Formula	Symmetry	System	Functional	Remark	Result
Ga₂BN₂P	Imm2, orthorhombic	(100) surface, 6.4 Å thick film	HSE06	-	electron affinity 3.23 eV
Y₇ScO₁₂	Pm, monoclinic	-	PBEsol	doubtful	hole mass (harmonic mean over directions) 1.386 m_e
Sr₂AuIn₃	Cm, monoclinic	neutral V(In) (site 2 of 3), 24 atoms/cell	r2SCAN	-	density of states within about 0.4 eV of the Fermi level 0.502 states/eV per atom
Ta₂Mo₂Se₇Te	Pm, monoclinic	-	r2SCAN+rVV10	-	density of states within about 0.4 eV of the Fermi level 0.532 states/eV per atom
CoPd3	R-3m	(11-20) surface, 8.1 Å film	r2SCAN	-	work function 4.59 eV
MoSi2-type Au₂Al	I4/mmm, tetragonal	Sb(Al), substitution level 1/9	v2-sregTM	-	density of states within about 0.4 eV of the Fermi level 0.273 states/eV per atom
TaV₂Ru	F4̄3m, cubic	(110) surface, 4.3 Å thick film	r2SCAN	-	mean distance to the nearest neighbour 2.458 Å; distance between the film's outermost nuclei 2.261 Å; shortest distance between two atoms 2.409 Å
InGa₆P₄As₃	Cm, monoclinic	neutral V(P) (site 2 of 4), 42 atoms/cell	HISS	doubtful	theoretical widest gap near the Fermi level 0.526 eV; net spin moment of the cell 0.500 μB; largest spin moment on one atom 0.059 μB
LaAu₂In₂	I4/mmm, tetragonal	-	MACE-MPA-0 (machine-learned potential)	-	volume 24.5 Å³/atom
Pd5Se2	C2/c	-	MACE-MPA-0 (machine-learned potential)	-	volume 16.7 Å³/atom
CaSeO4	Cmce	S substituting for O (site 1 of 3), 1 in 16	PBEsol	-	substitution energy 2.67 eV
Ag2Cu2TeO6	C2/m	(010) surface, 13.2 Å film	PBEsol	not the ground state	density of states within about 0.2 eV of the Fermi level 0.371 states/eV per atom; spin polarisation near the Fermi level -18.96 %; largest spin moment on one atom 0.534 μB
perovskite sodium iron trifluoride	-	(100) surface, 8.5 Å thick film	PBEsol	-	electron affinity 3.75 eV
CaAuAl₂	Cmcm, orthorhombic	Pb(Al), substitution level 1/16	r2SCAN+rVV10	-	substitution energy 0.53 eV
Mg₂ZrO₄	C2/m, monoclinic	(010) surface, 6.6 Å thick film	optB86b-vdW	doubtful: it includes the strain energy of another functional's geometry	surface energy 1.38 J/m2
ScHf5N6	C2/m	P substituting for N (site 1 of 2), 1 in 18	PBEsol	-	substitution energy 3.56 eV